Q: What does r2SCAN meta-GGA give for Li4IrO4 (space group C2/m)?
A: The volume is 11 Å³/atom.

Q: What does r2SCAN meta-GGA give for MnInAl2 (space group Cmcm)?
A: The volume is 17 Å³/atom.